Relaxed structures from a DFT study of interstitial O near the interface of SiO2 on GaN(1-100)

They can include metastable forms and reference structures, such as a clean host or a free molecule. Learned potentials proposed many of the starting structures, and made any amorphous part.

A periodic cell (Ga80H4N80O71Si35), relaxed in r2SCAN:
270
Lattice="12.7344 0 0 0 10.3688 0 -0.7418 0.9081 25.2844" pbc="T T T"
N 10.901 4.731 0.396
Ga 10.915 2.759 0.578
Ga 10.941 7.965 0.636
Ga 1.396 8.072 0.63
N 10.861 9.919 0.639
N 1.478 10.061 0.6
Ga 1.414 2.824 0.676
N 7.718 4.638 0.695
N 1.407 4.776 0.662
N 4.588 4.872 0.663
Ga 7.745 8.046 0.675
Ga 4.605 2.913 0.803
Ga 4.559 8.097 0.817
N 4.634 10.047 0.822
Ga 7.742 2.726 0.932
N 7.71 10.014 0.889
Ga 12.529 0.266 1.486
Ga 9.347 5.39 1.528
Ga 12.487 5.449 1.454
N 12.52 2.215 1.56
Ga 2.972 5.508 1.601
N 9.347 7.337 1.603
N 12.546 7.399 1.585
Ga 9.356 0.238 1.711
Ga 2.998 0.311 1.688
N 9.416 2.182 1.71
N 2.991 2.26 1.674
Ga 6.186 5.455 1.663
N 2.927 7.448 1.677
N 6.174 7.399 1.677
Ga 6.163 0.294 1.828
N 6.126 2.231 1.825
N 12.507 4.804 3.331
Ga 12.514 2.844 3.4
N 2.973 4.829 3.432
N 9.352 4.794 3.398
Ga 9.353 7.992 3.44
Ga 12.529 8.028 3.413
N 12.532 9.992 3.362
Ga 9.378 2.843 3.504
Ga 2.972 2.875 3.495
N 6.162 4.82 3.493
Ga 2.946 8.048 3.499
Ga 6.169 8.023 3.512
N 9.356 9.948 3.509
N 2.973 10.004 3.492
Ga 6.159 2.872 3.599
N 6.157 9.97 3.599
Ga 1.35 5.446 4.323
Ga 10.946 5.436 4.324
Ga 7.779 0.246 4.441
Ga 10.966 0.242 4.364
Ga 1.355 0.268 4.357
Ga 4.548 0.267 4.446
N 1.36 2.222 4.362
N 4.544 2.219 4.443
N 7.785 2.203 4.434
N 10.966 2.196 4.393
Ga 7.78 5.44 4.378
Ga 4.552 5.46 4.389
N 1.355 7.396 4.391
N 4.549 7.405 4.404
N 7.773 7.383 4.4
N 10.952 7.384 4.364
Ga 1.361 2.846 6.201
Ga 10.938 2.84 6.218
N 1.359 4.8 6.171
N 4.562 4.805 6.221
N 7.768 4.794 6.213
N 10.929 4.794 6.171
Ga 1.365 8.029 6.221
Ga 4.553 8.03 6.241
Ga 7.767 8.023 6.234
Ga 10.944 8.021 6.201
N 1.367 9.984 6.195
N 10.948 9.974 6.204
Ga 7.772 2.842 6.257
Ga 4.556 2.853 6.259
N 4.55 9.979 6.259
N 7.763 9.973 6.261
N 2.95 2.203 7.124
N 6.166 2.203 7.146
N 12.517 2.198 7.132
Ga 2.949 5.439 7.107
Ga 6.172 5.435 7.125
Ga 9.358 5.429 7.137
Ga 12.506 5.432 7.113
N 6.159 7.384 7.129
N 9.365 7.381 7.14
N 12.52 7.383 7.149
Ga -0.209 10.615 7.136
Ga 2.948 10.618 7.141
Ga 6.155 10.617 7.147
Ga 9.365 10.614 7.146
N 9.359 2.2 7.171
N 2.953 7.39 7.151
Ga 2.957 2.838 8.947
N -0.247 4.786 8.949
N 2.95 4.794 8.938
Ga -0.235 2.833 8.958
Ga 6.169 2.841 8.975
Ga 9.341 2.836 9.011
N 6.18 4.792 8.96
N 9.348 4.785 8.977
Ga -0.213 8.02 8.986
Ga 2.953 8.024 8.995
Ga 6.158 8.021 8.96
Ga 9.367 8.02 8.972
N -0.212 9.968 8.966
N 2.954 9.968 8.967
N 6.15 9.97 8.968
N 9.352 9.975 8.977
N 1.363 2.17 9.828
N 4.563 2.182 9.84
Ga 1.345 5.439 9.844
Ga 4.566 5.433 9.827
N 7.762 7.361 9.846
N 7.738 2.211 9.944
N 10.931 2.199 9.932
Ga 7.768 5.407 9.919
Ga 10.919 5.411 9.934
N 1.363 7.387 9.946
N 4.563 7.385 9.891
N 10.948 7.366 9.927
Ga 1.376 10.584 9.91
Ga 4.548 10.597 9.884
Ga 7.739 10.624 9.868
Ga 10.946 10.608 9.898
Ga 1.355 2.836 11.611
Ga 4.556 2.824 11.644
N 1.314 4.787 11.642
N 4.579 4.776 11.624
Ga 7.778 8.029 11.636
Ga 4.609 8.045 11.723
N 1.386 9.946 11.74
N 10.952 9.947 11.71
N 4.535 9.975 11.711
N 7.726 9.976 11.669
Ga 7.709 2.838 11.807
Ga 10.937 2.845 11.771
N 7.781 4.78 11.778
N 10.89 4.793 11.789
Ga 1.341 8.014 11.815
Ga 10.958 7.997 11.756
N 2.941 2.251 12.515
Ga 2.955 5.348 12.509
N -0.174 2.136 12.618
N 9.332 2.145 12.637
Ga 6.136 5.383 12.625
N 3.008 7.297 12.604
N 6.232 7.342 12.595
N 9.328 7.408 12.635
Ga 9.332 10.579 12.587
N 6.087 2.145 12.725
Ga -0.217 5.368 12.713
Ga -0.203 10.535 12.693
Ga 2.961 10.61 12.74
Ga 6.135 10.553 12.659
Ga 9.33 5.425 12.817
N -0.221 7.321 12.868
H 9.36 2.421 13.621
O 2.847 7.791 13.972
Si 2.885 2.946 14.143
O 2.864 4.546 14.107
Si 0.025 2.777 14.242
O -0.233 4.355 14.227
O 6.024 4.431 14.169
Si 6.397 7.98 14.241
Si 9.265 8.167 14.243
O 6.106 9.549 14.184
O 9.225 9.764 14.185
H 2.968 10.358 14.238
Si 5.759 2.866 14.328
O -0.211 9.606 14.268
Si 12.213 8.055 14.505
O 9.368 4.983 14.597
O 1.511 2.378 14.784
O 4.258 2.451 14.819
O 7.861 7.61 14.862
O 10.657 7.706 14.908
O 5.29 7.079 14.999
O 11.675 1.925 15.083
Si 3.776 7.513 15.31
O 6.645 2.156 15.444
O 0.228 7.392 15.781
O 3.889 8.952 16.041
Si 9.309 4.684 16.182
O 3.1 6.394 16.229
Si 11.37 2.296 16.622
O 10.362 3.528 16.6
O 7.866 4.1 16.62
Si 7.256 2.636 16.856
O 8.287 1.435 17.087
O 9.592 5.883 17.232
O 0.02 2.746 17.316
O 10.796 1.024 17.444
Si 0.138 7.596 17.404
O 0.489 9.163 17.625
Si 3.958 9.231 17.627
Si 2.842 6.457 17.826
O 2.845 10.37 17.921
O 6.291 2.739 18.134
O 1.25 6.609 18.064
Si 9.362 1.077 18.201
O 11.477 7.314 18.153
O 3.625 7.792 18.322
O 5.363 9.683 18.28
O 3.463 5.155 18.531
Si 10.111 6.566 18.597
Si 1.425 10.01 18.622
Si 0.394 2.517 18.87
O 8.977 10.069 18.879
O 0.703 0.964 19.145
O 8.941 7.553 19.113
O 1.655 3.417 19.191
O 9.392 2.273 19.297
O 4.163 2.745 19.496
Si 3.101 3.945 19.548
Si 5.751 2.503 19.63
O 11.914 2.994 19.804
O 1.782 9.05 19.846
O 10.413 5.632 19.914
Si 8.581 8.902 19.905
Si 5.672 9.83 19.883
O 6.035 1.009 20.161
O 6.993 8.959 20.26
Si 10.544 2.433 20.431
O 6.423 3.481 20.735
O 4.335 9.428 20.732
O 10.845 0.947 20.967
O 3.14 7.109 20.952
Si 2.889 8.696 20.951
O 3.1 4.502 21.057
O 8.127 5.439 21.151
O 9.495 9.062 21.242
Si 9.724 5.133 21.305
O 5.4 5.833 21.258
O 9.997 3.539 21.469
Si 6.668 4.851 21.545
Si 3.808 5.824 21.62
O 12.094 9.016 21.779
Si 10.746 9.935 21.806
O 2.09 9.085 22.285
O 10.335 5.801 22.685
Si 0.585 9.286 22.838
O 0.338 10.884 23.125
O 6.699 4.716 23.166
O 3.447 5.802 23.202
O 10.561 10.447 23.321
O 2.648 0.936 23.837
O 8.232 11.071 23.81
O 8.267 6.643 23.943
O 5.444 11.111 23.876
Si 9.875 6.499 24.085
O 5.628 6.854 24.135
O 0.494 8.429 24.199
Si 9.763 1.064 24.279
Si 1.113 1.317 24.261
O 10.112 2.629 24.349
Si 6.899 5.888 24.253
O 0.793 2.879 24.358
Si 4.043 6.662 24.412
O 10.435 7.96 24.351
Si 6.88 1.203 24.53
Si 4.049 1.341 24.495
O 4.101 2.937 24.543
O 3.481 8.142 24.54
H 7.041 8.767 24.45
O 6.981 2.776 24.648
H 0.702 6.03 24.983

A periodic cell (Ga80H4N80O71Si35), relaxed in r2SCAN:
270
Lattice="12.7344 0 0 0 10.3688 0 -0.7418 0.9081 25.2844" pbc="T T T"
N 10.891 4.702 0.429
Ga 10.908 2.728 0.595
N 4.573 4.844 0.629
Ga 1.395 8.045 0.612
N 10.855 9.888 0.644
N 1.467 10.035 0.601
Ga 1.406 2.797 0.685
N 7.711 4.612 0.697
N 1.396 4.75 0.67
Ga 10.934 7.935 0.65
Ga 7.742 8.018 0.692
Ga 4.596 2.887 0.803
Ga 4.553 8.063 0.807
N 4.626 10.018 0.828
Ga 7.736 2.701 0.947
N 7.702 9.987 0.902
Ga 12.523 0.239 1.495
Ga 9.335 5.364 1.55
Ga 12.482 5.425 1.475
N 12.514 2.189 1.574
Ga 2.969 5.483 1.596
N 9.344 7.313 1.628
N 12.549 7.377 1.591
Ga 9.351 0.211 1.722
Ga 2.989 0.286 1.693
N 2.984 2.236 1.683
N 9.409 2.156 1.728
Ga 6.171 5.429 1.653
N 2.923 7.425 1.677
N 6.164 7.373 1.685
Ga 6.153 0.269 1.837
N 6.115 2.208 1.834
Ga 12.513 2.826 3.414
N 2.973 4.814 3.436
N 9.349 4.777 3.422
N 12.506 4.788 3.352
Ga 12.532 8.01 3.425
N 12.53 9.974 3.374
Ga 9.376 2.824 3.522
Ga 2.97 2.858 3.503
N 6.157 4.805 3.495
Ga 2.944 8.029 3.505
Ga 6.165 8.003 3.523
Ga 9.354 7.973 3.466
N 9.355 9.931 3.526
N 2.97 9.986 3.501
Ga 6.154 2.856 3.608
N 6.155 9.952 3.611
Ga 1.353 5.433 4.34
Ga 10.947 5.423 4.349
Ga 10.966 0.226 4.381
Ga 1.354 0.254 4.369
N 1.359 2.21 4.379
N 7.78 2.191 4.45
N 10.966 2.183 4.413
Ga 4.551 5.448 4.4
Ga 7.772 5.426 4.394
N 1.356 7.384 4.413
N 4.545 7.392 4.423
N 7.768 7.37 4.425
N 10.959 7.372 4.393
Ga 7.776 0.231 4.455
Ga 4.545 0.253 4.456
N 4.541 2.207 4.456
Ga 1.363 2.841 6.217
Ga 10.944 2.835 6.238
N 1.363 4.797 6.193
N 4.565 4.801 6.238
N 7.768 4.791 6.236
N 10.939 4.791 6.202
Ga 1.369 8.024 6.249
Ga 10.957 8.014 6.237
N 1.368 9.979 6.21
N 10.953 9.967 6.224
Ga 4.559 2.848 6.271
Ga 7.773 2.837 6.273
Ga 4.554 8.024 6.263
Ga 7.765 8.015 6.263
N 4.553 9.974 6.271
N 7.767 9.966 6.279
N 2.954 2.202 7.139
Ga 2.954 5.438 7.131
N 6.168 2.202 7.164
N 9.362 2.198 7.188
N 12.522 2.197 7.159
Ga 6.171 5.435 7.152
Ga 9.361 5.427 7.161
Ga 12.517 5.433 7.15
N -0.2 7.385 7.21
N 2.956 7.39 7.187
N 6.154 7.385 7.171
N 9.37 7.379 7.168
Ga -0.205 10.611 7.158
Ga 2.951 10.617 7.15
Ga 6.158 10.613 7.162
Ga 9.369 10.61 7.164
Ga -0.223 2.843 8.984
Ga 2.966 2.845 8.958
Ga 6.175 2.849 8.992
Ga 9.35 2.841 9.027
N -0.224 4.8 8.996
N 2.958 4.801 8.964
N 6.179 4.802 8.993
N 9.359 4.792 9.005
Ga 2.962 8.033 9.035
Ga 6.153 8.024 9.011
Ga 9.375 8.023 9.002
N -0.204 9.971 8.991
N 2.96 9.977 8.976
N 6.154 9.973 8.984
N 9.361 9.978 8.999
Ga -0.186 8.023 9.064
N 1.377 2.185 9.851
N 4.57 2.195 9.856
Ga 4.562 5.449 9.867
Ga 7.774 5.418 9.944
Ga 1.374 5.457 9.9
N 7.771 7.37 9.877
Ga 1.387 10.592 9.919
Ga 4.553 10.604 9.893
Ga 7.744 10.63 9.883
Ga 10.952 10.614 9.921
N 7.747 2.219 9.955
N 10.939 2.208 9.953
Ga 10.93 5.422 9.968
N 4.547 7.398 9.964
N 10.954 7.377 9.982
N 1.411 7.403 10.055
Ga 1.391 2.874 11.628
Ga 4.56 2.856 11.654
N 1.368 4.832 11.709
N 4.565 4.812 11.67
Ga 7.784 8.04 11.675
N 1.401 9.945 11.739
N 4.529 9.971 11.707
N 7.726 9.988 11.684
N 10.962 9.957 11.741
Ga 7.725 2.846 11.817
Ga 10.945 2.861 11.792
N 7.792 4.788 11.803
N 10.903 4.813 11.829
Ga 4.566 8.038 11.824
Ga 10.931 8.01 11.817
Ga 1.448 8.024 11.961
N 2.962 2.238 12.518
N -0.144 2.157 12.607
Ga 2.989 5.422 12.641
Ga 6.146 5.39 12.649
N 6.223 7.346 12.586
Ga 6.129 10.561 12.65
Ga 9.331 10.582 12.605
N 6.095 2.152 12.709
N 9.344 2.152 12.653
N 9.299 7.448 12.724
Ga -0.181 10.562 12.674
Ga 2.971 10.627 12.71
Ga -0.198 5.356 12.751
Ga 9.329 5.472 12.845
N -0.164 7.319 12.888
N 3.083 7.379 13.095
H 9.364 2.422 13.639
O 2.893 4.466 14.149
Si 0.058 2.751 14.248
Si 2.913 2.879 14.16
O 6.003 4.418 14.18
Si 6.307 7.981 14.226
O 6.029 9.555 14.17
O 9.228 9.791 14.207
H 2.894 10.286 14.184
Si 5.775 2.845 14.318
O -0.201 4.33 14.264
O -0.117 9.633 14.268
Si 9.182 8.207 14.426
Si -0.355 8.081 14.472
O 9.386 5.086 14.633
O 10.802 7.527 14.693
O 1.533 2.315 14.792
O 4.29 2.369 14.82
O 5.165 7.069 14.917
Si 3.597 7.481 14.886
O 7.728 7.619 14.882
O 11.71 1.85 15.037
O 6.703 2.144 15.404
O 3.659 8.916 15.687
O 0.23 7.426 15.805
O 2.833 6.446 15.862
O 10.053 8.044 15.899
Si 9.316 4.662 16.183
O 10.277 3.398 16.455
Si 11.336 2.225 16.56
O 7.847 4.131 16.572
Si 7.239 2.674 16.833
O 8.196 1.441 17.179
O -0.053 2.744 17.277
Si 3.895 9.174 17.29
O 10.752 0.965 17.376
O 9.691 5.705 17.352
Si 0.115 7.602 17.436
Si 2.805 6.42 17.498
O 0.377 9.186 17.625
O 2.79 10.304 17.656
O 6.213 2.9 18.044
O 1.272 6.606 17.981
O 3.651 7.718 17.974
O 5.287 9.647 18.002
Si 9.353 1.045 18.191
O 3.449 5.104 18.176
O 11.516 7.245 18.244
Si 1.438 10.017 18.5
Si 10.151 6.492 18.67
Si 0.405 2.537 18.812
O 9.041 10.001 18.826
O 0.819 1.006 19.065
O 1.62 3.514 19.066
O 8.954 7.477 19.13
O 9.438 2.231 19.295
Si 3.092 4.023 19.344
O 4.11 2.779 19.408
Si 5.702 2.539 19.523
Si 5.638 9.836 19.605
O 1.836 9.038 19.696
O 11.953 2.946 19.809
Si 8.562 8.862 19.844
O 6.041 1.008 19.87
O 10.464 5.595 20.004
O 6.944 8.955 20.037
Si 10.587 2.374 20.431
O 4.323 9.538 20.529
O 6.368 3.429 20.712
O 3.115 4.66 20.822
Si 2.918 8.769 20.842
O 10.878 0.88 20.944
O 3.283 7.216 20.886
O 8.159 5.321 21.17
O 5.465 5.829 21.217
O 9.426 9.052 21.223
Si 9.757 5.049 21.359
O 10.049 3.456 21.498
Si 6.675 4.787 21.533
Si 3.865 5.883 21.522
O 12.066 8.972 21.781
Si 10.711 9.884 21.793
O 2.073 9.134 22.163
O 10.348 5.717 22.745
Si 0.588 9.28 22.797
O 3.473 5.807 23.104
O 0.32 10.87 23.115
O 6.674 4.674 23.16
O 10.531 10.414 23.306
O 2.635 0.897 23.845
O 8.217 11.047 23.821
O 8.267 6.593 23.942
O 5.434 11.082 23.887
Si 9.872 6.454 24.116
O 5.629 6.823 24.128
Si 6.891 5.847 24.247
O 0.547 8.423 24.163
Si 9.753 1.033 24.282
Si 1.099 1.29 24.26
O 10.103 2.597 24.365
O 0.789 2.853 24.365
Si 4.036 6.631 24.365
O 10.435 7.918 24.369
Si 6.869 1.177 24.544
Si 4.036 1.309 24.502
O 4.083 2.905 24.544
O 3.478 8.113 24.52
H 7.053 8.728 24.469
O 6.968 2.75 24.665
H 0.685 6 24.989

A periodic cell (Ga80H4N80O71Si35, charge +1, net moment 1 μB), relaxed in r2SCAN:
270
Lattice="12.7344 0 0 0 10.3688 0 -0.7418 0.9081 25.2844" pbc="T T T"
N 10.899 4.729 0.398
Ga 10.915 2.757 0.574
Ga 10.948 7.965 0.636
Ga 1.396 8.071 0.626
N 10.861 9.917 0.641
N 1.477 10.059 0.602
Ga 1.413 2.824 0.672
N 7.719 4.638 0.697
N 1.407 4.775 0.66
N 4.59 4.873 0.66
Ga 7.743 8.05 0.713
Ga 4.603 2.914 0.797
Ga 4.551 8.099 0.818
N 4.632 10.046 0.825
Ga 7.742 2.725 0.927
N 7.707 10.01 0.893
Ga 12.53 0.265 1.484
Ga 9.349 5.382 1.527
Ga 12.488 5.447 1.452
N 12.519 2.213 1.559
Ga 2.971 5.506 1.597
N 9.348 7.333 1.605
N 12.547 7.397 1.588
Ga 9.361 0.24 1.71
Ga 2.994 0.312 1.687
N 9.414 2.18 1.71
N 2.991 2.26 1.673
Ga 6.185 5.449 1.662
N 2.926 7.446 1.68
N 6.171 7.396 1.681
Ga 6.156 0.296 1.829
N 6.126 2.23 1.824
N 12.507 4.803 3.332
Ga 12.514 2.843 3.397
N 2.973 4.828 3.432
N 9.352 4.793 3.4
Ga 9.354 7.994 3.447
Ga 12.53 8.027 3.413
N 12.531 9.991 3.363
Ga 9.377 2.842 3.504
Ga 2.97 2.875 3.492
N 6.161 4.819 3.495
Ga 2.942 8.048 3.499
Ga 6.165 8.024 3.519
N 9.354 9.947 3.511
N 2.971 10.003 3.494
Ga 6.158 2.872 3.599
N 6.156 9.969 3.602
Ga 1.35 5.444 4.321
Ga 10.947 5.434 4.323
Ga 7.777 0.248 4.44
Ga 10.967 0.243 4.362
Ga 1.354 0.268 4.355
Ga 4.544 0.268 4.444
N 1.359 2.221 4.363
N 4.543 2.219 4.443
N 7.783 2.203 4.435
N 10.965 2.196 4.393
Ga 7.779 5.438 4.378
Ga 4.55 5.458 4.388
N 1.354 7.395 4.394
N 4.547 7.403 4.405
N 7.771 7.382 4.4
N 10.952 7.383 4.364
Ga 1.359 2.847 6.199
Ga 10.937 2.841 6.218
N 1.358 4.8 6.172
N 4.561 4.805 6.223
N 7.767 4.794 6.214
N 10.928 4.793 6.173
Ga 1.363 8.029 6.221
Ga 4.552 8.029 6.242
Ga 7.766 8.022 6.236
Ga 10.942 8.021 6.202
N 1.365 9.984 6.197
N 10.946 9.973 6.204
Ga 7.772 2.843 6.258
Ga 4.555 2.854 6.259
N 4.549 9.978 6.261
N 7.762 9.972 6.263
N 2.949 2.202 7.125
N 6.165 2.203 7.147
N 12.516 2.198 7.133
Ga 2.948 5.438 7.105
Ga 6.171 5.433 7.125
Ga 9.357 5.428 7.138
Ga 12.506 5.431 7.113
N 6.157 7.384 7.13
N 9.363 7.38 7.14
N 12.518 7.382 7.15
Ga 2.945 10.62 7.135
Ga 6.154 10.619 7.143
Ga 9.365 10.615 7.145
Ga 12.524 10.616 7.132
N 9.358 2.2 7.172
N 2.952 7.389 7.152
Ga 2.956 2.84 8.946
N 2.95 4.794 8.938
Ga -0.24 2.836 8.958
Ga 6.171 2.843 8.977
Ga 9.34 2.837 9.012
N -0.247 4.787 8.951
N 6.179 4.792 8.962
N 9.347 4.786 8.979
Ga -0.217 8.018 8.985
Ga 2.951 8.022 8.994
Ga 6.16 8.018 8.96
Ga 9.366 8.019 8.972
N -0.214 9.967 8.966
N 2.954 9.968 8.968
N 6.149 9.968 8.968
N 9.351 9.974 8.976
N 1.362 2.172 9.829
N 4.561 2.182 9.842
Ga 1.345 5.438 9.844
Ga 4.565 5.431 9.827
N 7.761 7.361 9.846
N 7.738 2.211 9.945
N 10.93 2.199 9.933
Ga 7.768 5.407 9.922
Ga 10.918 5.412 9.937
N 1.362 7.387 9.945
N 4.56 7.384 9.892
N 10.947 7.366 9.928
Ga 1.371 10.588 9.897
Ga 4.549 10.6 9.87
Ga 7.741 10.626 9.868
Ga 10.943 10.61 9.898
Ga 1.348 2.839 11.614
Ga 4.562 2.827 11.647
N 1.318 4.791 11.647
N 4.576 4.779 11.628
Ga 7.781 8.028 11.637
Ga 4.619 8.038 11.72
N 1.383 9.945 11.736
N 10.95 9.946 11.709
N 4.54 9.969 11.705
N 7.726 9.975 11.667
Ga 7.712 2.839 11.809
Ga 10.933 2.847 11.773
N 7.78 4.78 11.782
N 10.891 4.794 11.791
Ga 1.33 8.009 11.812
Ga 10.954 7.996 11.759
N 2.94 2.24 12.516
Ga 2.957 5.345 12.521
N -0.176 2.137 12.617
N 9.332 2.145 12.638
Ga 6.139 5.381 12.633
N 3.004 7.31 12.621
N 6.233 7.341 12.596
N 9.327 7.409 12.637
Ga 9.332 10.581 12.589
N 6.087 2.146 12.725
Ga -0.22 5.368 12.721
Ga -0.212 10.539 12.693
Ga 2.961 10.617 12.682
Ga 6.144 10.557 12.66
Ga 9.331 5.426 12.824
N -0.222 7.322 12.869
H 9.36 2.421 13.623
O 2.847 7.824 13.967
O 2.862 4.533 14.111
Si 0.022 2.771 14.248
Si 2.883 2.935 14.152
O -0.217 4.351 14.23
O 6.005 4.428 14.172
Si 6.396 7.984 14.243
Si 9.263 8.17 14.246
O 6.096 9.551 14.178
O 9.219 9.767 14.185
H 3 10.289 14.194
Si 5.758 2.86 14.335
O -0.196 9.609 14.263
Si 12.214 8.059 14.511
O 9.378 4.986 14.599
O 1.51 2.353 14.779
O 4.254 2.427 14.815
O 7.858 7.613 14.862
O 10.658 7.715 14.907
O 5.282 7.087 14.995
O 11.67 1.922 15.082
Si 3.777 7.535 15.322
O 6.643 2.151 15.448
O 0.23 7.398 15.783
O 3.889 8.98 16.036
Si 9.315 4.684 16.186
O 3.083 6.412 16.216
Si 11.372 2.293 16.628
O 10.37 3.53 16.601
O 7.869 4.097 16.607
Si 7.262 2.634 16.859
O 8.294 1.433 17.081
O 9.591 5.883 17.234
O 0.029 2.738 17.311
O 10.798 1.021 17.447
Si 0.133 7.603 17.409
O 0.485 9.17 17.625
Si 3.956 9.247 17.631
Si 2.836 6.463 17.821
O 2.838 10.379 17.919
O 6.304 2.745 18.14
O 1.247 6.616 18.064
Si 9.362 1.073 18.202
O 11.471 7.32 18.152
O 3.627 7.798 18.306
O 5.361 9.695 18.28
O 3.46 5.158 18.514
Si 10.108 6.567 18.601
Si 1.42 10.016 18.625
Si 0.396 2.521 18.87
O 8.976 10.063 18.874
O 8.934 7.548 19.117
O 0.703 0.969 19.155
O 1.654 3.425 19.191
O 9.389 2.268 19.299
O 4.165 2.75 19.483
Si 3.103 3.949 19.538
Si 5.753 2.508 19.632
O 11.909 2.999 19.793
O 1.783 9.05 19.843
O 10.416 5.634 19.916
Si 8.577 8.901 19.905
Si 5.672 9.837 19.886
O 6.035 1.015 20.166
O 6.989 8.963 20.261
Si 10.544 2.433 20.429
O 6.416 3.485 20.743
O 4.333 9.436 20.731
O 3.145 7.115 20.946
O 10.851 0.949 20.97
O 3.114 4.509 21.047
Si 2.889 8.7 20.95
O 8.131 5.439 21.157
O 9.492 9.064 21.242
Si 9.727 5.131 21.304
O 5.411 5.848 21.258
O 10 3.537 21.47
Si 6.67 4.857 21.545
Si 3.817 5.831 21.611
O 12.092 9.011 21.779
Si 10.746 9.934 21.801
O 2.088 9.082 22.286
O 10.332 5.798 22.69
Si 0.583 9.281 22.836
O 0.334 10.878 23.127
O 6.697 4.727 23.172
O 3.465 5.806 23.197
O 10.559 10.441 23.32
O 2.646 0.931 23.84
O 8.227 11.053 23.818
O 5.442 11.098 23.881
O 8.267 6.663 23.955
Si 9.876 6.5 24.084
O 5.637 6.878 24.15
O 0.494 8.424 24.199
Si 9.762 1.057 24.276
Si 1.11 1.315 24.258
Si 6.9 5.898 24.254
O 10.102 2.623 24.35
O 0.792 2.876 24.358
Si 4.048 6.668 24.409
O 10.443 7.957 24.357
Si 6.877 1.198 24.528
Si 4.047 1.336 24.494
O 4.107 2.931 24.543
O 3.478 8.145 24.542
H 7.06 8.762 24.473
O 6.982 2.77 24.647
H 0.701 6.029 24.981
